Calculations on Cs5Rb6NaO12 [Pmm2] with DFT (r2SCAN) (remark: doubtful: the cell and its end members may not have kept one structure) yield a ΔH_mix relative to CsRbO2 (Pmmn) and RbNaO2 (Pmmn) of 18.87 meV atom⁻¹.
Calculations on CsRb3Na2O6 [Pmm2] with PBE+D3 (remark: doubtful: the cell and its end members may not have kept one structure) yield a ΔH_mix relative to CsRbO2 (Pmmn) and RbNaO2 (Pmmn) of 36.48 meV atom⁻¹.
Calculations on CsRb6Na5O12 [Pmm2] with WC (remark: doubtful: it includes the strain energy of another functional's geometry) yield a ΔH_mix relative to CsRbO2 (Pmmn) and RbNaO2 (Pmmn) of 19.51 meV atom⁻¹.